First-principles data

SnSi₁₀C in Pm, neutral silicon vacancy defect (VSi) (site 1 of 10), 48-atom cell
functional: SCAN+rVV10
remark: doubtful
net spin moment of the cell: 0.001 μB
largest spin moment on one atom: 0.000 μB

MgCa₂BaSi₂O₈ in P3̄, substitutional silver on the calcium site (AgCa), 1 in 6
functional: PBEsol+SOC
net spin moment of the cell: 0.936 μB
largest spin moment on one atom: 0.339 μB
largest orbital moment on one atom, in size: 0.017 μB

MnLiSb in P4/nmm, substitutional tin on the antimony site (SnSb), 1 in 8
functional: DFT-r2SCAN
remark: doubtful
net spin moment of the cell: 0.000 μB
largest spin moment on one atom: 4.324 μB

VMo₃Te₈ in P6̄m2, neutral tellurium vacancy defect (Va_Te) (site 3 of 4), 36-atom cell
functional: SOGGA
remark: doubtful: the moment doesn't fit the electron count, so bands are partly filled on this k-mesh
net spin moment of the cell: 4.628 μB
largest spin moment on one atom: 0.914 μB

SrTi2O5 in C2, neutral Ti vacancy (site 3 of 3), 48-atom cell
functional: DFT-r2SCAN
remark: doubtful: the cell isn't fully relaxed
net spin moment of the cell: 4 μB
largest spin moment on one atom: 0.809 μB

TaLaBa₂O₆ in R3̄, substitutional scandium on the barium site (ScBa), 1 in 8
functional: DFT-PBEsol
net spin moment of the cell: 1 μB
largest spin moment on one atom: 0.248 μB

chalcopyrite silver gallium sulfide in I4̄2d, substitutional iron on the gallium site (FeGa), 1 in 8
functional: r2SCAN+rVV10
net spin moment of the cell: 5 μB
largest spin moment on one atom: 3.670 μB

Al₂Ga₃BAs₆ in P3m1, substitutional germanium on the aluminum site (GeAl) (site 1 of 2), 1 in 6
functional: M06-SX
remark: doubtful
net spin moment of the cell: 0.500 μB
largest spin moment on one atom: 0.060 μB

MnTlAsI₆ in P312, neutral native arsenic interstitial (Asᵢ), 27-atom cell
functional: DFT-PBEsol
net spin moment of the cell: 14 μB
largest spin moment on one atom: 4.416 μB

CaAl₂O₄ (monocalcium aluminate) in P2₁/m, substitutional rhenium on the aluminum site (ReAl) (site 1 of 2), 1 in 8
functional: DFT-r2SCAN
net spin moment of the cell: 2 μB

Zn₄Mg₂S₅Se in Cm, substitutional indium on the zinc site (InZn) (site 2 of 4), 1 in 12
functional: DFT (LDA)
remark: doubtful
net spin moment of the cell: 0.000 μB
largest spin moment on one atom: 0.000 μB

Cd7S3Se2Te2 in Imm2, Sb substituting for Te, 1 in 4
functional: DFT-r2SCAN
remark: doubtful
net spin moment of the cell: 0.111 μB
largest spin moment on one atom: 0.031 μB

LiNbO₂ (lithium niobite) in P6₃/mmc, substitutional ruthenium on the lithium site (RuLi), 1 in 8
functional: r2SCAN-L
net spin moment of the cell: 1 μB
largest spin moment on one atom: 0.732 μB

CoP₂O₇ in C2, neutral phosphorus vacancy defect (VP), 30-atom cell
functional: DFT-r2SCAN
remark: doubtful
net spin moment of the cell: 5.999 μB
largest spin moment on one atom: 1.008 μB

Zn₂KBO₃Br₂ in R32, substitutional antimony on the zinc site (SbZn), 1 in 14
functional: DFT-PBEsol
net spin moment of the cell: 1 μB
largest spin moment on one atom: 0.204 μB

Ga₆NP₅ in P3m1, neutral phosphorus vacancy defect (VP) (site 3 of 5), 48-atom cell
functional: DFT-PBEsol
remark: doubtful: the moment doesn't fit the electron count, so bands are partly filled on this k-mesh
net spin moment of the cell: 0.778 μB
largest spin moment on one atom: 0.045 μB

orthorhombic perovskite scandium aluminate, substitutional iron on the aluminum site (FeAl), 1 in 8
functional: DFT-r2SCAN
net spin moment of the cell: 5 μB
largest spin moment on one atom: 4.020 μB

AlFe₂Mn in I4/mmm, substitutional bismuth on the manganese site (BiMn), 1 in 8
functional: DFT-r2SCAN
remark: doubtful: the moment doesn't fit the electron count, so bands are partly filled on this k-mesh
net spin moment of the cell: 2.482 μB
largest spin moment on one atom: 2.837 μB

AlFeLi₂O₄ in Pmn2₁, neutral iron-on-aluminum antisite (FeAl), 32-atom cell
functional: WC
net spin moment of the cell: 25 μB
largest spin moment on one atom: 3.578 μB

RbSe in P31m, substitutional bismuth on the selenium site (BiSe) (site 2 of 2), 1 in 18
functional: LAK
net spin moment of the cell: 1 μB
largest spin moment on one atom: 0.310 μB

indium vanadate-V, substitutional nickel on the indium site (Ni_In), 1 in 4
functional: DFT-PBEsol
net spin moment of the cell: 1 μB
largest spin moment on one atom: 0.726 μB

SnHfS₃Se in P3m1, substitutional phosphorus on the sulfur site (PS) (site 4 of 6), 1 in 18
functional: r2SCAN+D3(BJ)
net spin moment of the cell: 1 μB
largest spin moment on one atom: 0.455 μB

keatite (SiO2) in P43212, Fe substituting for Si (site 1 of 2), 1 in 12
functional: r2SCAN+rVV10
remark: doubtful: it relaxed to a cell whose proportions differ from the given one's by over 8%
net spin moment of the cell: 4 μB
largest spin moment on one atom: 2.969 μB

Sn₇Ru₃ in Im3̄m, substitutional iron on the tin site (FeSn) (7-fold site), 1 in 28
functional: optB88-vdW
remark: doubtful: the moment doesn't fit the electron count, so bands are partly filled on this k-mesh
net spin moment of the cell: 3.603 μB
largest spin moment on one atom: 2.877 μB

RbAmCO5 in P6_3/mmc, zirconium-for-americium substitution, 16.7% Zr doping
functional: DFT-HSE06
net spin moment of the cell: 19 μB
largest spin moment on one atom: 3.353 μB

Te4O9 in R-3, Zr substituting for Te (6-fold site), 1 in 8
functional: rVV10
remark: doubtful: the moment doesn't fit the electron count, so bands are partly filled on this k-mesh
net spin moment of the cell: 1.714 μB
largest spin moment on one atom: 0.117 μB

zinc blende gallium nitride, substitutional rhodium on the gallium site (RhGa), 1 in 16
functional: DFT-r2SCAN
net spin moment of the cell: 2 μB
largest spin moment on one atom: 1.094 μB

BaMgLa2O5 in Immm, neutral La vacancy, 45-atom cell
functional: r2SCAN+D3(BJ)-ATM
net spin moment of the cell: 3 μB
largest spin moment on one atom: 0.556 μB

MnKSbCl₆ in P312, neutral interstitial copper atom (Cuᵢ), 27-atom cell
functional: DFT-r2SCAN
net spin moment of the cell: 16 μB
largest spin moment on one atom: 4.522 μB

FeSO4 in Pnma, neutral O vacancy (1-fold site), 48-atom cell
functional: DFT-PBEsol
net spin moment of the cell: 32 μB
largest spin moment on one atom: 3.454 μB

Co₂TiO₄ (cobalt orthotitanate) in Imma, substitutional zirconium on the titanium site (ZrTi), 1 in 4
functional: DFT-r2SCAN
remark: not the ground state
net spin moment of the cell: 24 μB
largest spin moment on one atom: 2.629 μB

CrSeI in P21/m, Sb substituting for Se, 1 in 8
functional: rVV10
net spin moment of the cell: 23 μB
largest spin moment on one atom: 2.973 μB